Simulation summary

We ran VASP (HSE06) on the negatively charged NV center in cubic SiC strained by (+0.6%, +0.6%, 0%) and found that its D is 1833 MHz and its E (ZFS) is 1.95 MHz.